Task: estimate the PBE0-D3(BJ) result for gaseous NiCl2(C2H4).
Answer: Ni-Cl distance (centre to ligand) 2.113 Å, Ni-C distance (centre to ligand) 2.302 Å, intrinsic atomic orbital charge on the central Ni 1.16 e and Bader charge on the central Ni 1.05 e

Task: estimate the PBE0-D3(BJ) result for gaseous NiCl.
Answer: Ni-Cl distance (centre to ligand) 2.056 Å, intrinsic atomic orbital charge on the central Ni 0.58 e and Bader charge on the central Ni 0.56 e